Q: What does r2SCAN give for Ta2Fe3Ge in P63/mmc?
A: The elastic constant (C11) is 379 GPa, the elastic constant (C12) is 133 GPa, the elastic constant (C13) is 99.1 GPa, the elastic constant (C33) is 317 GPa and the elastic constant (C44) is 82.4 GPa.

Q: What does r2SCAN give for SrNbSi2O7 in C2?
A: The elastic constant (C44) is 91.8 GPa, the elastic constant (C55) is 95.5 GPa, the elastic constant (C66) is 60.7 GPa, the elastic constant (C15) is -17.6 GPa, the elastic constant (C25) is 41.7 GPa and the elastic constant (C35) is 13.1 GPa.

Task: estimate the r2SCAN+U result for Ca2FeVO6 in P21/c.
Answer: elastic constant (C46) -0.9 GPa

Task: estimate the r2SCAN result for Pd13Te2 in P-1.
Answer: elastic constant (C11) 189 GPa, elastic constant (C12) 152 GPa, elastic constant (C13) 128 GPa, elastic constant (C22) 193 GPa, elastic constant (C23) 144 GPa and elastic constant (C33) 206 GPa

Q: What does r2SCAN+rVV10 give for lead selenide (PbSe) in Cm?
A: The elastic constant (C46) is 5.3 GPa.

Q: What does r2SCAN+rVV10 give for SrAgScTe2Se in Cmcm?
A: The elastic constant (C11) is 89.9 GPa, the elastic constant (C12) is 31.8 GPa, the elastic constant (C13) is 30.9 GPa, the elastic constant (C22) is 76.9 GPa, the elastic constant (C23) is 31.3 GPa and the elastic constant (C33) is 89.2 GPa.

Task: estimate the r2SCAN result for Ca6Ga2O in P21/c.
Answer: elastic constant (C44) 28.7 GPa, elastic constant (C55) 25.2 GPa, elastic constant (C66) 13.2 GPa, elastic constant (C15) -0.2 GPa, elastic constant (C25) -2.7 GPa and elastic constant (C35) 1.3 GPa

Q: What does r2SCAN give for Y3AuAl2 in P4/mmm?
A: The elastic constant (C11) is 102 GPa, the elastic constant (C12) is 45.7 GPa, the elastic constant (C13) is 67.2 GPa, the elastic constant (C33) is 83.3 GPa, the elastic constant (C44) is 52.7 GPa and the elastic constant (C66) is 52.9 GPa.

Q: What does r2SCAN give for cubic Sc3In?
A: The elastic constant (C11) is 112 GPa, the elastic constant (C12) is 42.5 GPa and the elastic constant (C44) is 50.8 GPa.

Q: What does r2SCAN+U give for ZnMnF4 in P21/c?
A: The elastic constant (C11) is 134 GPa, the elastic constant (C12) is 92.2 GPa, the elastic constant (C13) is 83.1 GPa, the elastic constant (C22) is 124 GPa, the elastic constant (C23) is 90.0 GPa and the elastic constant (C33) is 162 GPa.

Task: estimate the r2SCAN result for BaNiSn3 in I4mm.
Answer: elastic constant (C11) 103 GPa, elastic constant (C12) 43.4 GPa, elastic constant (C13) 40.3 GPa, elastic constant (C33) 104 GPa, elastic constant (C44) 36.4 GPa and elastic constant (C66) 39.1 GPa

Q: What does r2SCAN give for ZnO in P42/mnm?
A: The elastic constant (C11) is 156 GPa, the elastic constant (C12) is 110 GPa, the elastic constant (C13) is 127 GPa, the elastic constant (C33) is 241 GPa, the elastic constant (C44) is 33.2 GPa and the elastic constant (C66) is 47.6 GPa.